We ran LAK on r2SCAN geometries on an O atom (bonded to 3 In and 1 Ga; 2.77 Å from the defect) at an O vacancy holding one H (charge -1; as H on metal; the missing O was bonded to 3 In and 1 Ga; nearest metals In at 2.1 Å, In at 2.2 Å, Ga at 2.5 Å, In at 2.7 Å and In at 3.6 Å) in In-Ga-O in the amorphous phase (In:Ga at. ratio 3:1) (remark: such values missed their lab check; a learned potential made the glass; it may ionize in a larger cell; metals trap two of the electrons, and in HSE06 such forms are almost never as stable as charge +1) and found that its C_Q(¹⁷O) is 3.76 MHz.
When the reaction 2 Ni(tmeda)Cl2(g) + 13/3 Al(CH3)3(g) → Ni2Al3(s) + 4/3 AlCl3(g) + 2 tmeda(g) + 13/4 C2H4(g) + 13/2 CH4(g) (tmeda: tetramethylethylenediamine) is calculated with RPBE//rev-vdW-DF2 (remark: this method missed its lab check, putting depositions too far uphill), the reaction energy from total electronic energies is -7.43 eV, the free energy of reaction, ΔGr, at 200 °C and a partial pressure of 1 bar for each gas is -10.89 eV, the free energy of reaction, ΔGr, at 300 °C and a partial pressure of 1 bar for each gas is -11.57 eV and the free energy of reaction, ΔGr, at 400 °C and a partial pressure of 1 bar for each gas is -12.22 eV.
We ran PBEsol on a vacancy of S next to interstitial H in 2H-MoS2 (P63/mmc) (2H polytype, at the measured lattice, charge -1, C3v symmetry, local vibrational mode: the 2nd highest of 2, 2-fold degenerate) and found that its harmonic vibrational frequency is 579 cm⁻¹.
When the aqueous cleavage of the Si-N bond of Si(NHSiH3)3-NH2 (a cluster model of silicon nitride) by NH3 (3 further explicit waters, etchant at 1 mol/L, associative path) is calculated with ωB97M-V/C-PCM//B3LYP-D4 (remark: this method missed its lab check; the change with temperature is unreliable; ωB97M-V's Si-N barriers are far below those from measured etch rates), the log10 of the reaction rate per bond in 1/s from the Eyring equation at 80 °C with 1 M etchant is -0.7.
When an O monovacancy neighboring La substituting for Zr (V_O–La_Zr) in hafnium zirconate (Pc) (polar orthorhombic phase, Hf and Zr in alternate (001) planes, charge -3, on the O site with 2 Zr at 2.04 to 2.16 Å and 1 Hf at 2.13 Å, atom: O with 2 Hf at 2.09 to 2.21 Å, 1 Zr at 2.16 Å and 1 La at 2.53 Å, 2.5 Å from the defect) is calculated with PBEsol ΔSCF on r2SCAN geometries (remark: such values missed their lab check), the oxygen 1s core-electron binding energy minus its value at the same site in the defect-free lattice is -0.72 eV and the O 1s core-level shift with respect to the site-averaged pristine bulk value is -0.50 eV.
When atomic N adsorbed on Ru(0001) precovered with 1.3 dmbd per nm² (1.59 nm² cell, dmbd: 2,3-dimethylbutadiene) is calculated with r2SCAN+rVV10//rev-vdW-DF2 (remark: the same calculation in rev-vdW-DF2 missed its lab check on clean surfaces), the energy of formation from NH3(g) and H2(g) is -0.42 eV.
When the band of the scissor of CH2 bonded to C and N (mixed with the antisymmetric deformation of CH3 bonded to C; 2 modes per cell) at the reacting site before the step O-H* + O-SiH2(NEt2)* → (O)2SiH2* + HNEt2 (earlier: SiH2(NEt2)2 binds at O-H and loses NEt2 as HNEt2) on amorphous InGaZnO4 with 6.9 OH per nm² (1.2 nm² cell) is calculated with PBEsol (remark: not checked against measurements; one small patch, and a learned potential made the glass), the infrared intensity per cell for polarization perpendicular to the surface is 9.2 km/mol.
When an O atom (bonded to 2 Ga and 1 Zn; 3.07 Å from the defect) at an O vacancy holding two H (charge +2; as one H on metal and a hydroxyl; the missing O was bonded to 3 Ga and 1 Zn; nearest metals Ga at 1.8 Å, Ga at 2.0 Å, Ga at 2.4 Å, Zn at 2.7 Å and Ga at 3.5 Å) in amorphous 1:4:1 indium-gallium-zinc oxide is calculated with r²SCAN (remark: not checked against measurements; a learned potential made the glass; without the cell's charged background, about 0.2 eV higher per unit of positive charge; with the core hole its sign may differ), the initial-state O 1s core-level shift (CLS) from the mean O binding energy in the defect-free film is -0.35 eV and the O 1s BE shift (initial state only, same atom, defective minus pristine) is 0.04 eV.
When the reactant complex of the gas-phase ligand exchange Ni(tmeda)Cl2 + Al(CH3)3 → Ni(tmeda)(CH3)Cl + Al(CH3)2Cl (triplet; tmeda: tetramethylethylenediamine) is calculated with PBE0-D3(BJ)//ωB97X-D3(BJ) (ωB97X-V for some structures) (remark: not checked against measurements), the enthalpy at 298 K with respect to the infinitely separated reactants is -77.2 kJ mol⁻¹.
We ran r2SCAN+rVV10 on the etch step CF3I(g) → CF3 (on 1 O) + I (on 3 In) (CF3I breaking its C-I bond) on clean (111) face of In2O3 in the bixbyite structure (periodic slab with a lateral area of 1.78 nm²) and found that its ZPE(TS) − ZPE(adsorbed reactant) is -0.01 eV, its ZPE(TS) − ZPE(separated reactants) is 0.00 eV, its ZPE(adsorbed reactant state) − ZPE(separated reactants) is 0.01 eV and its zero-point energy correction to the reaction energy relative to the separated reactants is 0.06 eV.
When MoF5* dissociation into MoF4* and F* on the Si-terminated (112) surface of tetragonal MoSi2 with 19.4 preadsorbed Mo atoms per nm² (simulation cell of 1.24 nm² in the surface plane) is calculated with rev-vdW-DF2 (remark: this method missed its lab check on clean surfaces' barriers; the surface itself rearranges; an adsorbed state may be short-lived; it may split as it lands; the barrier may be far too high, as the top wasn't joined to the reactant; no saddle, as the path falls straight to the products; further bonds break past the saddle), the ΔE_max of the proposed path vs. adsorbed reactant is 0.49 eV.
When perovskite BaZrO3 with 2 substitutional Ga_Zr and 1 V_O in 8 formula units (most favourable arrangement found, vanishing stress tensor, Amm2, pseudocubic setting with a ≤ b ≤ c) is calculated with PBEsol on r2SCAN+rVV10 geometries (remark: not checked against measurements; its symmetry isn't settled), the ⟨Z*aa⟩ of Ba is 2.68 e, the mean Born effective charge Z*bb of Ba is 2.68 e, the mean cc component of the Born effective charge tensor of Ba is 2.85 e, the ⟨Z*aa⟩ of Zr is 5.96 e, the mean Born effective charge Z*bb of Zr is 5.96 e and the mean cc component of the Born effective charge tensor of Zr is 6.03 e.
When an O atom (bonded to 3 In and 1 Zn at 2.09 to 2.14 Å) in In-Zn-O in the amorphous phase (In:Zn at. ratio 5:1) (melt-quench model no. 3, without defects) is calculated with HSE06 on r2SCAN geometries (remark: such values missed their lab check; a learned potential made the glass), the C_Q(¹⁷O) is 1.85 MHz.
When the etch reaction LaCl3(s) + 3 C2H6(g) → La(C2H5)3(g) + 3 HCl(g) of solid LaCl3 (P63/m) is calculated with ωB97M-V//r2SCAN+rVV10 (remark: only r2SCAN+rVV10 has a lab check's verdict), the net reaction energy per atom removed is 12.02 eV.
We ran rev-vdW-DF2 on the band of the O-H stretch of hydrogen-bonded OH bonded to Si (the higher in wavenumber of 2 such; 2 modes per cell) at the reacting site after the step O-H* + Hf(NMe2)4 → O-Hf(NMe2)3* + HNMe2 on β-Si3N4(0001) with 6.0 OH and 6.0 NH per nm² (1.5 nm² cell) (remark: such values missed their lab check in r2SCAN+rVV10; the product may have lower forms) and found that its intensity-weighted average harmonic wavenumber is 3329 cm⁻¹.
When a surface F atom (bonded to 2 Al; 0.5 Å below the adsorbate-free surface's top heavy atom) beside reacted CF2 (split into C (on Al and N) and 2 × F (on Al)) on AlN(0001), with three F for every four top Al atoms (coverage 1.00 per nm²) is calculated with r2SCAN ΔSCF on r2SCAN+rVV10 geometries (remark: its lab check passed, but had no case like this; the slab has an unscreened polarization field; the slab's own field lowers the top's lines by roughly 0.55 eV against the substrate's; other products may be lower), the F 1s core ionization energy (relative to the vacuum level of the surface with no adsorbate, calibrated using one experimental peak) is 692.21 eV.